Simulation summary

parallel bilayer of CdI2-type ZnCl2 on GaS midway between AbbA BcA and AbbA CaB stacking, anion positions in capital letters, lowest plane first, strained to remove the lattice mismatch / LDA (remark: not checked against measurements) / stacking energy ΔE referenced to AbbA BcA 10.77 meV per unit cell / interlayer spacing d (between the facing atomic planes) 3.139 Å / electrostatic potential offset between vacuum plateaus (top minus bottom) 84.9 mV